DFT results

crystal & system & method & remark & result \\
\hline
Fm-3m TaN (100) on a P21/c As2S3 (010) substrate & - & r2SCAN+rVV10 with HSE06 band edges & this method failed a lab check: a barrier's change between two metals on one substrate & E_c − E_F at the interface 1.56 eV; E_F − E_v at the interface 1.15 eV \\
Cr on InAlP2(001) & - & r2SCAN with HSE06 band edges & this method failed a lab check: a barrier's change between two contacts on one III–V crystal; this method failed a lab check: a barrier's change between two nitrides or other such compounds on Si or Ge & E_c − E_F at the interface 0.96 eV; E_F − E_v at the interface 1.27 eV \\
WSi2 deposited on Si (110), with interfacial Sr & - & r2SCAN with HSE06 band edges & this method failed its lab check & E_c − E_F at the interface 0.42 eV; E_F − E_v at the interface 0.70 eV \\
Cmcm ZrSi (001) on a Cmce FeSi2 (010) substrate & - & r2SCAN+rVV10 with HSE06 band edges & this method failed a lab check: a barrier's change between two metals on one substrate & E_c − E_F at the interface 1.23 eV; E_F − E_v at the interface 0.39 eV \\
Si–amorphous Zn0.8Ta0.2O1.3 interface & - & r2SCAN with hybrid band edges & a learned potential made the glass; this method failed its lab check & CBM of Zn0.8Ta0.2O1.3 relative to Si 0.044 eV; VBM of Si relative to Zn0.8Ta0.2O1.3 3.104 eV \\
P4/mmm MnPt(001) on Fd-3m Si(100) & - & r2SCAN+rVV10 with HSE06 band edges & this method failed a lab check: a barrier's change between two metals on one substrate & E_c − E_F at the interface 0.63 eV; E_F − E_v at the interface 0.49 eV \\
P4/mcc TaTe4 (100) on an I-4 BPO4 (100) substrate & - & r2SCAN+rVV10 with HSE06 band edges & this method failed a lab check: a barrier's change between two metals on one substrate & E_c − E_F at the interface 2.44 eV; E_F − E_v at the interface 7.20 eV \\
Fm-3m DyH2 (111) on a Fm-3m HfO2 (111) substrate & - & r2SCAN+rVV10 with HSE06 band edges & this method failed a lab check: a barrier's change between two metals on one substrate; 4f levels left out & E_c − E_F at the interface 1.16 eV; E_F − E_v at the interface 4.27 eV \\
I4/m Ti4O5(101) on Cmc21 K2Se3(110) & - & r2SCAN+rVV10 with HSE06 band edges & this method failed a lab check: a barrier's change between two metals on one substrate & E_c − E_F at the interface 0.98 eV; E_F − E_v at the interface 0.50 eV \\
P63/mmc Nb2AlC (0001) on an I-42m Cu2ZnGeS4 (001) substrate & - & r2SCAN+rVV10 with HSE06 band edges & this method failed a lab check: a barrier's change between two metals on one substrate & E_c − E_F at the interface 0.98 eV; E_F − E_v at the interface 0.68 eV \\
ZrB12 deposited on Ge (110) & - & r2SCAN with HSE06 band edges & this method failed its lab check & E_c − E_F at the interface 0.49 eV; E_F − E_v at the interface 0.16 eV \\
InGaAs2–amorphous Si0.3Hf0.7O2 interface & - & r2SCAN with hybrid band edges & a learned potential made the glass; this method failed its lab check & CBM of Si0.3Hf0.7O2 relative to InGaAs2 3.303 eV; VBM of InGaAs2 relative to Si0.3Hf0.7O2 3.077 eV \\
Pm-3m LiTl (110) on a P212121 Ag2GeO3 (001) substrate & - & r2SCAN+rVV10 with HSE06 band edges & this method failed a lab check: a barrier's change between two metals on one substrate & E_c − E_F at the interface -0.02 eV; E_F − E_v at the interface 1.26 eV \\
titanium substitution for nickel at the NiGe(101)/Ge(111) interface & at a coverage of 1.79 × 10¹⁴ atoms cm⁻² & DFT-HSE06 & an idealized interface; the same calculation in r2SCAN failed its lab check & n-type Schottky barrier height 0.56 eV; φ_B,p 0.19 eV \\
Fm-3m InTe (111) on a Pnma Sn2S3 (001) substrate & - & r2SCAN+rVV10 with HSE06 band edges & this method failed a lab check: a barrier's change between two metals on one substrate & E_c − E_F at the interface 0.33 eV; E_F − E_v at the interface 0.90 eV \\
Si–amorphous Ca2Nb2O7 interface & - & r2SCAN with hybrid band edges & a learned potential made the glass; this method failed its lab check & CBM of Ca2Nb2O7 relative to Si 1.022 eV; VBM of Si relative to Ca2Nb2O7 3.863 eV \\